Simulation summary

When Nb3MoC2N2 [Pmm2] is calculated with HSE06, the computed band gap is 0.00 eV.
We ran PBEsol on SiGe4C [P3m1] (P = 4.5 GPa) and found that its density of states within about 0.2 eV of the Fermi level is 0.120 states/eV per atom.
When Ta2TiC2 [Immm] is calculated with HSE06 (remark: without LO-TO splitting), the highest zone-center phonon is 677 cm⁻¹.
We ran r²SCAN on CrZnP2O7 [P1] (remark: without LO-TO splitting) and found that its highest zone-center phonon is 1137 cm⁻¹.
We ran HSE06 on infinite-layer SrCuO2 [P4/mmm] (+1.5% uniaxial strain along [100]) and found that its lowest optical phonon at the zone centre (negative if imaginary) is 147.9 cm⁻¹.
When Sc2PBi [P63/mmc] (+1% isotropic strain within the (11-20) plane) is calculated with PBEsol (remark: without LO-TO splitting), the highest zone-center phonon is 344 cm⁻¹.
We ran r2SCAN0+SOC on CuAgSr2S4 [C2/m] and found that its computed band gap is 1.66 eV.
When Mg2AgZn2Hg [C2/m] is calculated with HSEsol, the density of states within about 0.4 eV of the Fermi level is 0.219 states/eV per atom and the highest zone-centre vibration of the computed cell is 256.1 cm⁻¹.
We ran r2SCAN+D3(BJ)-ATM on BeZnTe2 [Pmn21] (+2.4% uniaxial strain along [001]) (remark: doubtful: the k-points may have missed a band edge, or a crossing of bands) and found that its computed band gap is 2.35 eV.
When ThNa2As2 [P-3m1] (+1.2% isotropic strain within the (11-20) plane) is calculated with PET-OMat-S (machine-learned potential), the lowest optical phonon at the zone centre (negative if imaginary) is 94.68 cm⁻¹.
When HgTl2PbCl4 [C2/m] is calculated with r²SCAN, the lowest optical phonon at the zone centre (negative if imaginary) is 19.03 cm⁻¹, the mean electronic relative permittivity is 4.661 and the long-wavelength refractive index (mean over directions) is 2.159.
We ran r²SCAN on AlSc2N3 [P-3m1] and found that its volume is 10.4 Å³ per atom.